First-principles data

FeGaGe (Fddd, no. 70), neutral missing Ge atom, Ge-rich by DFT-r2SCAN → defect formation enthalpy ΔH_f 0.94 eV
15R-BaMnO3, neutral missing O atom, site 18h at 0.15 0.85 0.6, O-rich by r2SCAN+U → defect formation enthalpy ΔH_f 2.48 eV
CuSiO3 (Pmma, no. 51), neutral missing Cu atom, Cu-rich by r2SCAN+rVV10 → defect formation enthalpy ΔH_f 3.62 eV
Ti4O5 (I4/m, no. 87), neutral missing O atom, site 8h at 0.19 0.59 0, O-rich by r2SCAN+U → defect formation enthalpy ΔH_f 6.24 eV
KCa2Fe4As4F2 (I4/mmm, no. 139), neutral missing F atom, F-rich by DFT-r2SCAN (remark: Another defect let the crystal relax to a form that is 2 meV per atom lower, so the crystal may be unstable, though in a metal so small a gain may come from the sampling of k-points) → defect formation enthalpy ΔH_f 5.88 eV
AgInSeS (Cc, no. 9), neutral missing S atom, S-rich by r2SCAN+rVV10 → defect formation enthalpy ΔH_f 1.97 eV
MgNi6Ga5 (Cmmm, no. 65), neutral missing Mg atom, Mg-rich by DFT-r2SCAN (remark: ends as Ni on Mg's site beside a vacancy of Ni) → defect formation enthalpy ΔH_f 0.88 eV
BaErCuS3 (Cmcm), neutral Cu vacancy, Cu-rich by DFT-r2SCAN → defect formation enthalpy ΔH_f 1.03 eV